DFT results

We ran DFT (PBEsol) on ScInGa2N4 in P1 and found that its energy relative to the composition-weighted average of InGaN$_2$ and ScGaN$_2$ in their Cm forms is 6.743 meV atom⁻¹.